{"formula": "polar o-phase (Pca21) ZrO2 (111) film with 6 layers of metal ions and vacuum on both sides", "case": "polar axis c, 1×2 cell, with 2 × (OH⁻ added on the positive face and H⁺ added on the negative face), doped with 2 Al for Zr and 1 O vacancy per 92 Å² cell, dopants in the middle layers", "xc": "PBEsol on r2SCAN+rVV10 geometries", "remark": "not checked against measurements", "energy to dissolve Al from α-alumina, with the displaced host cations forming monoclinic ZrO2 [eV per Al]": 1.530}
{"formula": "rock-salt TiN", "sg": "Fm-3m", "case": "Ni on Ti's site next to a vacancy of Ti, in the lowest form on its migration path", "xc": "RPBE", "remark": "not checked against measurements", "algebraically smallest eigenvalue of Pij, the elastic dipole tensor (positive if the crystal expands) [eV]": -6.6, "middle principal value of the elastic dipole tensor Pij (positive = expands the crystal) [eV]": -3.1, "largest principal value of the elastic dipole tensor (positive for lattice expansion) [eV]": -0.8}
{"formula": "polar o-phase (Pca21) ZrO2 (111) film with 6 layers of metal ions and vacuum on both sides", "case": "polar axis c, with 1 × (OH⁻ added on the positive face and H⁺ added on the negative face), doped with 2 Y for Zr and 1 O vacancy per 46 Å² cell, dopants in the middle layers", "xc": "r2SCAN+rVV10", "remark": "not checked against measurements", "site-averaged yttrium effective coordination number": 7.65, "average nearest-neighbor bond length of Y [Å]": 2.335, "avg. Y partial charge (Bader) [e]": 2.26, "minimum Y–Y separation [Å]": 3.66, "minimum distance r_min from Y to the O vacancy site [Å]": 3.46, "mean per-bond change in bond vector at large distances from the dopants [Å]": 0.15}
{"formula": "substrate-free film of 8 cation planes cut parallel to (100) from a halite-type MgO crystal (Fm-3m)", "case": "2×2 cell, with 4 HF taken up on each face per 35 Å² cell", "xc": "one-shot HSE06 on r2SCAN+rVV10 orbitals and geometries", "remark": "not checked against measurements; sensitive to the arrangement of H; the k-mesh can miss a band edge", "electron affinity (EA) based on the bulk conduction band edge, averaged over the top and bottom surfaces [eV]": -0.34}
{"formula": "bare Al(111)", "case": "ordered monolayer of the phosphonic acid C6H7O3P (R-PO(OH)2 → RPO3H* + ½ H2, R = phenyl), 4.15 molecules per nm², 2 per cell", "xc": "rev-vdW-DF2", "remark": "not checked against measurements; a thicker slab binds a little more weakly", "energy of reaction per attached molecule starting from the unfunctionalised substrate and the gas (negative if downhill) [eV]": -2.80, "area-normalized reaction energy with respect to the uncoated substrate and the vapor (negative values favorable) [eV/nm²]": -11.6}
{"formula": "alpha-quartz silica", "sg": "P3221", "case": "V_O–F_O complex, net spin 0 μB at charge +3 and 1 μB at charge +2, in a metastable form at charge +2", "xc": "HISS", "remark": "one charge is never the lowest (negative U); the pair isn't bound at some charges; an unsure charge correction; one vibration describes it poorly; from an extrapolated curve; such barriers missed their lab check, and real ones can be far lower", "classical electron capture barrier at charge +3 from the configuration coordinate diagram [eV]": 0.07, "activation barrier for capture of an electron at charge +3, Marcus model [eV]": 0.21}
{"formula": "hexagonal tantalum diboride", "sg": "P6/mmm", "case": "Cr diffusion by exchange with a vacancy, on Ta's site, paired with a vacancy of Ta", "xc": "r²SCAN", "net Bader charge of the Cr atom in the transition state [e]": 0.82, "magnetic moment of Cr at the transition state [μB]": 1.75, "transition-state relaxation volume [Å^3]": 0.6, "d_min(Cr-B) at the TS [Å]": 2.16, "d_min(Cr-Ta) at the TS [Å]": 2.49}
{"formula": "amorphous 2:1:3 indium-gallium-zinc oxide", "case": "In atom (bonded to 5 O at 2.09 to 2.32 Å), defect-free, quenched sample 3", "xc": "LAK on r2SCAN geometries", "remark": "such values missed their lab check, which had only other elements; a learned potential made the glass", "¹¹⁵In quadrupole coupling C_Q (eQV_zz/h) [MHz]": -167}